Computed values

According to scalar-relativistic r2SCAN, an isolated neutral Ar–Ca atom pair (putative electronic ground state) has a highest occupied orbital energy (0.2 Å apart) of -4.82 eV, a highest occupied orbital energy (0.25 Å apart) of -3.80 eV, a highest occupied orbital energy (0.3 Å apart) of -3.24 eV, a highest occupied orbital energy (0.35 Å apart) of -1.78 eV, a highest occupied orbital energy (0.4 Å apart) of -2.20 eV and a highest occupied orbital energy (0.45 Å apart) of -2.65 eV. At the scalar-relativistic r2SCAN level, an isolated neutral Ne–Rh atom pair (putative electronic ground state) shows a highest occupied orbital energy (0.2 Å apart) of -4.85 eV, a highest occupied orbital energy (0.25 Å apart) of -4.12 eV, a highest occupied orbital energy (0.3 Å apart) of -4.20 eV, a highest occupied orbital energy (0.35 Å apart) of -4.66 eV, a highest occupied orbital energy (0.4 Å apart) of -5.40 eV and a highest occupied orbital energy (0.45 Å apart) of -4.92 eV. According to scalar-relativistic r2SCAN, an isolated neutral Ne–Sr atom pair (putative electronic ground state) has a highest occupied orbital energy (3 Å apart) of -3.44 eV, a highest occupied orbital energy (3.25 Å apart) of -3.48 eV and a highest occupied orbital energy (3.5 Å apart) of -3.51 eV. According to scalar-relativistic r2SCAN, an isolated neutral I–Cs atom pair (putative electronic ground state) has a highest occupied orbital energy (1.4 Å apart) of -1.83 eV, a highest occupied orbital energy (1.5 Å apart) of -2.59 eV, a highest occupied orbital energy (1.6 Å apart) of -2.45 eV, a highest occupied orbital energy (1.8 Å apart) of -2.69 eV, a highest occupied orbital energy (2 Å apart) of -2.61 eV and a highest occupied orbital energy (2.2 Å apart) of -3.41 eV. At the scalar-relativistic r2SCAN level, an isolated pair of neutral Rb and Te atoms (lowest electronic state found) shows a highest occupied orbital energy (0.7 Å apart) of -3.90 eV, a highest occupied orbital energy (0.8 Å apart) of -3.28 eV, a highest occupied orbital energy (0.9 Å apart) of -3.01 eV, a highest occupied orbital energy (1 Å apart) of -2.74 eV, a highest occupied orbital energy (1.1 Å apart) of -2.42 eV and a highest occupied orbital energy (1.2 Å apart) of -2.09 eV. According to scalar-relativistic r2SCAN, an isolated neutral B–S atom pair (putative electronic ground state) has a highest occupied orbital energy (0.3 Å apart) of -1.55 eV, a highest occupied orbital energy (0.35 Å apart) of -1.84 eV, a highest occupied orbital energy (0.4 Å apart) of -2.02 eV, a highest occupied orbital energy (0.45 Å apart) of -2.12 eV, a highest occupied orbital energy (0.5 Å apart) of -2.17 eV and a highest occupied orbital energy (0.6 Å apart) of -2.20 eV. At the scalar-relativistic r2SCAN level, an isolated neutral Ru–Pd atom pair (putative electronic ground state) shows a highest occupied orbital energy (1.4 Å apart) of -4.09 eV, a highest occupied orbital energy (1.5 Å apart) of -3.62 eV, a highest occupied orbital energy (1.6 Å apart) of -4.01 eV, a highest occupied orbital energy (1.8 Å apart) of -4.41 eV, a highest occupied orbital energy (2 Å apart) of -4.57 eV and a highest occupied orbital energy (2.2 Å apart) of -4.69 eV. At the scalar-relativistic r2SCAN level, an isolated pair of neutral Mg and Ag atoms (lowest electronic state found) shows a highest occupied orbital energy (0.2 Å apart) of -6.00 eV, a highest occupied orbital energy (0.25 Å apart) of -6.03 eV, a highest occupied orbital energy (0.3 Å apart) of -5.99 eV, a highest occupied orbital energy (0.35 Å apart) of -5.70 eV, a highest occupied orbital energy (0.4 Å apart) of -5.92 eV and a highest occupied orbital energy (0.45 Å apart) of -6.06 eV. At the scalar-relativistic r2SCAN level, an isolated neutral Mg–Tc atom pair (putative electronic ground state) shows a highest occupied orbital energy (0.5 Å apart) of -4.54 eV, a highest occupied orbital energy (0.6 Å apart) of -3.99 eV, a highest occupied orbital energy (0.7 Å apart) of -4.56 eV, a highest occupied orbital energy (0.8 Å apart) of -3.89 eV, a highest occupied orbital energy (0.9 Å apart) of -3.07 eV and a highest occupied orbital energy (1 Å apart) of -3.63 eV. According to scalar-relativistic r2SCAN, an isolated neutral F–Ar atom pair (putative electronic ground state) has a highest occupied orbital energy (2.4 Å apart) of -10.08 eV. At the scalar-relativistic r2SCAN level, an isolated neutral Be–Kr atom pair (putative electronic ground state) shows a highest occupied orbital energy (1.4 Å apart) of -3.54 eV, a highest occupied orbital energy (1.5 Å apart) of -3.54 eV, a highest occupied orbital energy (1.6 Å apart) of -3.57 eV, a highest occupied orbital energy (1.8 Å apart) of -3.71 eV, a highest occupied orbital energy (2 Å apart) of -3.98 eV and a highest occupied orbital energy (2.2 Å apart) of -4.31 eV. According to scalar-relativistic r2SCAN, an isolated neutral Zr–In atom pair (putative electronic ground state) has a highest occupied orbital energy (1.3 Å apart) of -4.01 eV, a highest occupied orbital energy (1.4 Å apart) of -4.03 eV, a highest occupied orbital energy (1.5 Å apart) of -4.00 eV, a highest occupied orbital energy (1.6 Å apart) of -4.04 eV, a highest occupied orbital energy (1.8 Å apart) of -3.85 eV and a highest occupied orbital energy (2 Å apart) of -3.74 eV. According to scalar-relativistic r2SCAN, an isolated neutral He–Ga atom pair (putative electronic ground state) has a highest occupied orbital energy (2.2 Å apart) of -3.15 eV, a highest occupied orbital energy (2.4 Å apart) of -3.16 eV, a highest occupied orbital energy (2.6 Å apart) of -3.16 eV and a highest occupied orbital energy (2.8 Å apart) of -3.17 eV. According to scalar-relativistic r2SCAN, an isolated neutral C–Cs atom pair (putative electronic ground state) has a highest occupied orbital energy (1.6 Å apart) of -3.50 eV, a highest occupied orbital energy (1.8 Å apart) of -3.14 eV, a highest occupied orbital energy (2 Å apart) of -3.00 eV and a highest occupied orbital energy (2.2 Å apart) of -3.22 eV.